B3LYP-D4/C-PCM with no outer waters gives aqueous [WF(OH)4(H2O)]⁻ (octahedral, triplet) a highest normal-mode frequency (harmonic) of 3818 cm^-1.
r2SCAN ΔSCF on r2SCAN+rVV10 geometries gives a Br atom (bonded to Ti, and to 2 Mo of the surface; one of 2 alike) of intact adsorbed TiBr4 on pristine molybdenum (110) substrate (adsorbate coverage of 0.89 per nm²) (remark: not checked against measurements; partly dissociated, with a bond stretched by over 18%; at best metastable, as a reacted form is lower) a ΔBE(Br 3d5/2) vs. Br bonded to Ti in TiBr4(g) (adsorbate-free surface work function Φ added) of -1.68 eV, a Br 3d5/2 BE shift, initial-state part (adsorbate-free surface WF added, reference: Br bonded to Ti in gas-phase TiBr4) of 0.60 eV and a Br 3d5/2 BE shift due to final-state effects, referenced to Br bound to Ti in TiBr4 vapor (WF of the adsorbate-free surface added to the BE) of -2.28 eV.
transition-state theory on PBEsol with r2SCAN+rVV10's prefactor predicts that a lone Ti adatom at a square-microfaceted A step on Cu(111) (remark: the same calculation in r2SCAN+rVV10 missed its lab check on barriers; the adatom is metastable, as it's lower once it enters or rearranges the surface) has a downhill hop rate across the step edge, per path, 25 °C of 0.00013 s⁻¹, a downhill hop rate across the step edge, per path, 100 °C of 0.22 s⁻¹, a downhill hop rate across the step edge, per path, 250 °C of 1100 s⁻¹ and a downhill hop rate across the step edge, per path, 400 °C of 120000 s⁻¹.
rev-vdW-DF2 gives an ordered monolayer of the thiol C8H18S (R-SH → RS* + ½ H2, R = octyl) on bare θ-TaN(0001), Ta termination (4.48 × 10¹⁴ molecules/cm², 1 per cell) (remark: this kind of calculation missed its lab check; such changes were mostly too negative) a work function difference (coated minus uncoated) of -1.98 eV.
r2SCAN ΔSCF gives the Ga_As-Te_As associate in GaAs (charge -1, atom: Ga with 4 Ga at 2.35 to 2.36 Å, part of the defect) (remark: such values missed their lab check, which had only other elements; one k-point can split like atoms by about 0.3 eV) a Ga 2p XPS chemical shift relative to the defect-free host of -1.99 eV, an initial-state component of the gallium 2p XPS chemical shift, referenced to the defect-free host of -1.60 eV and a core-hole screening component of the gallium 2p XPS chemical shift vs. the defect-free crystal of -0.39 eV.
rev-vdW-DF2 gives O2 on the (0001) surface of ruthenium precovered with 9.8 CO species per nm² (cell cross-section 1.02 nm^2) a minimum adsorbate–surface O–Ru distance of 1.97 Å and a length of the O–O bond in the adsorbed state of 1.45 Å.
r²SCAN gives a Ga atom (bonded to 4 O; 3.81 Å from the defect) at an O vacancy holding one H (charge -1; as H on metal; the missing O was bonded to 1 In and 3 Ga; nearest metals Ga at 1.4 Å, Ga at 2.0 Å, Ga at 2.3 Å, In at 3.1 Å and Ga at 3.3 Å) in a-InGaO (In:Ga = 1:2) (remark: not checked against measurements; a learned potential made the glass; metals trap two of the electrons, and in HSE06 such forms are almost never as stable as charge +1; without the cell's charged background, about 0.2 eV higher per unit of positive charge; with the core hole its sign may differ) an initial-state ΔBE(Ga 1s) vs. the Ga mean in the defect-free film of -0.19 eV and an initial-state ΔBE(Ga 1s) vs. the same atom without the defect of 0.04 eV.
r²SCAN gives N on O's site next to P on Ge's site in α-quartz GeO2 (space group P3121) (charge 0, C1 symmetry, local vibrational mode: the 7th highest of 7, in a phonon gap) (remark: its lab check passed, but had no case like this) a Δω_harm (¹⁴N → ¹⁵N at the defect N) of -0.9 cm^-1.
optB88-vdW//rev-vdW-DF2 gives the step HCl* → Cl* + H* on the Si-terminated PtSi(011) surface, axes b < a < c, with a Pt precoverage of 7.6 nm⁻² (cell cross-section 1.58 nm^2) (remark: the same calculation in rev-vdW-DF2 missed its lab check on clean surfaces' barriers; the surface itself rearranges; the layer rearranges into a lower form than its reference; the layer has a lower arrangement that the search missed; the saddle has no imaginary mode on a rigid slab) a reverse activation barrier from the separately adsorbed products of 1.50 eV.
RPBE on r2SCAN geometries predicts that the recoil ejection of Hf from the surface of reconstructed clean monoclinic HfO2(001) after O → 2 F replacement at a density of 0.9 per nm² (outward kick perpendicular to the surface on the Hf atom (5 Hf-O plus 1 Hf-F surface bonds, 1.20 Å below the top atom), 1.06 nm² supercell at 0 K) (remark: not checked against measurements) has a ΔE for removal of neutral Hf to infinity (all atoms frozen) of 22.57 eV.
r2SCAN with semicore states predicts that an O atom (bonded to 2 In and 2 Zn at 2.01 to 2.19 Å) in amorphous In-Zn oxide (In:Zn = 1:1) (defect-free, quenched sample 7) (remark: such values missed their lab check; a learned potential made the glass) has a C_Q (e²qQ/h) of ¹⁷O of 1.70 MHz.
r²SCAN gives oxygen at the Σ5 [001](310) symmetrical tilt grain boundary in fcc aluminum (solute concentration per unit boundary area: 0.99 nm⁻²) (remark: this method missed its lab check) an energy change on moving the solute from its most stable bulk Al site to the most stable segregation site (negative if bound) of -0.20 eV.